Calculated properties

We ran r²SCAN+rVV10 on the reaction Si3H8 → SiH2(SiH3)* + SiH3* on non-crystalline HfO2 with 6.7 surface OH groups per square nanometer (1.19 nm² cell) (remark: not checked against measurements; one patch of a glass that a learned potential made; other bonds change too) and found that its final-state energy with products adsorbed, relative to reactants at infinite separation is -0.52 eV.